Computed values

With RPBE, we obtain for ZrCaTeO6 (P312) (compare: mixture) a GGA-RPBE atomic volume of 14.69 Å³/atom and an energy of formation E_f at the RPBE level of -2.133 eV per atom. With r2SCAN, we obtain for Co3ThB2 (P6/mmm) a mass density of 10.54 g/cc, a decomposition energy (negative if stable) of 37 meV/atom, a cohesive energy Ec of 5.78 eV per atom and a Fermi-level density of states of 0.32 per eV per atom. With HSE06+D3, we obtain for AlOCl (Pca21) a formation energy from the elements of -2.52 eV per atom. Experiment gives AlOCl (orthorhombic) a formation enthalpy of -793.3 kJ/mol (298 K). Calculations on Li2GeIrO6 (R3) with r2SCAN yield a mass density of 6.11 g/cc and a cohesive energy Ec of 4.63 eV per atom.